[DFT-r2SCAN] Si, complex of tellurium at a substitutional site and the carbon interstitial, charge +2, C1 symmetry, local vibrational mode: the 3rd highest of 5, mostly of atoms other than the defect's C: ω_harm = 554 cm^-1, harmonic frequency calculated in the 64-atom host supercell with one k-point = 562 cm^-1, vibrational frequency in the harmonic approximation with the defect's C labelled as ¹³C rather than ¹²C = 552 cm^-1
[HSE06 at r²SCAN's lattice] low quartz (SiO₂), carbon at the silicon position, charge 0, C2 symmetry, local vibrational mode: the 2nd highest of 6, in a phonon gap (remark: its lab check passed, but had no case like this): ω_harm = 1052 cm^-1
[PBEsol at r²SCAN's lattice] monoclinic HfO₂, complex of the hydrogen interstitial and the nitrogen interstitial, charge +2, C1 symmetry, local vibrational mode: the highest of 4, mainly a stretch of N-H (remark: the structure may be metastable in r2SCAN): ω_harm = 3064 cm^-1
[DFT-r2SCAN] β-Si₃N₄, interstitial nitrogen, charge -1, C1 symmetry, local vibrational mode: the 2nd highest of 2 found about its light atoms, mostly of atoms other than the defect's N, in a phonon gap (remark: its lab check passed, but had no case like this; the structure may be metastable in r2SCAN; the defect has a further local mode, which wasn't calculated; may lie within the host's longitudinal optical band): ω_harm = 765 cm^-1, harmonic LVM frequency (defect nitrogen as ¹⁵N instead of ¹⁴N) = 764 cm^-1
[DFT-PBEsol] hydroxylated α-Al2O3(0001), with 15.3 bridging OH per nm², band of the antisymmetric Mo-F stretch of F bonded to Mo (mixed with the bend of OH bonded to two Al; 2 modes per cell) at the reacting site before the step O-H* + O-MoF5* → (O)2MoF4* + HF (earlier: MoF6 binds at O-H and loses F as HF), 1.4 nm² cell (remark: such values missed their lab check in r2SCAN+rVV10; less sure, as it couples to atoms that were held): intensity-weighted band center in the harmonic approximation = 606 cm^-1